| Compound | Symmetry | System | Method | Remark | Equilibrium activation energy Q for diffusion via Ni vacancies in the Ni-rich limit, measured from its lowest-energy site [eV] | Equilibrium E_a for Ni-vacancy-assisted diffusion from the ground-state site, Si-rich [eV] |
|---|---|---|---|---|---|---|
| nickel disilicide (NiSi2) | Fm-3m, #225 | solute Ru atoms, element-rich limits at μ_i = μ_i(pure element) or where a vacancy formation energy reaches zero, other compounds neglected | optB86b-vdW on r²SCAN geometries | the same calculation in r2SCAN missed its lab check; this route is in doubt | 5.89 | 4.88 |
| Ni3Si | Pm-3m | dissolved Hf, rich limits set by the pure elements or spontaneous vacancies, ignoring other compounds | optB86b-vdW on r²SCAN geometries | the same calculation in r2SCAN missed its lab check; this route is in doubt | 4.26 | 1.57 |
| nickel monosilicide (NiSi) | Pnma, #62 | solute Rh atoms, element-rich limits at μ_i = μ_i(pure element) or where a vacancy formation energy reaches zero, other compounds neglected | r2SCAN | this method missed its lab check | 4.67 | 3.72 |